gaseous MoOBr, name: bromooxomolybdenum by B2GP-PLYP-D3(BJ)//ωB97X-D3(BJ) (remark: not checked against measurements; a ground state's spin is unsure) => adiabatic electron affinity (EA_a) 1.49 eV, E(neutral) − E(anion) at the anion's equilibrium geometry 1.51 eV